{"formula": "sodium cerium selenide (Na5Ce3Se8)", "sg": "R-3m", "xc": "r2SCAN+rVV10", "degree of spin polarization of the current [%]": 100}
{"formula": "yttrium plutonium fluoride (YPu2F8)", "sg": "C2/m", "xc": "r2SCAN+U", "degree of spin polarization of the current [%]": 100}
{"formula": "Cu2AsCl6", "sg": "C2/c", "xc": "r2SCAN+U+rVV10", "degree of spin polarization of the current [%]": -100}
{"formula": "rubidium manganese neptunium telluride (Rb3MnNp2Te6)", "sg": "C2/m", "xc": "r2SCAN+rVV10", "degree of spin polarization of the current [%]": 100}
{"formula": "C16H22Fe3N2O20P4", "sg": "P-1", "xc": "r2SCAN+rVV10", "degree of spin polarization of the current [%]": -74}
{"formula": "Co2HfNb4Se12", "sg": "C2/m", "xc": "r2SCAN+rVV10", "degree of spin polarization of the current [%]": -14}
{"formula": "cesium protactinium plutonium telluride (Cs3PaPu2Te6)", "sg": "C2/m", "xc": "r2SCAN+rVV10", "degree of spin polarization of the current [%]": 100}
{"formula": "strontium manganese iron nitride (Sr8Mn2FeN8)", "sg": "C2/m", "xc": "DFT-r2SCAN", "degree of spin polarization of the current [%]": 100}